First-principles data

Within LDA, AsTe3 [Pmmm] (on the lattice of SbTe3) (remark: without LO-TO splitting) is found to have a highest zone-center phonon frequency of 155 cm⁻¹.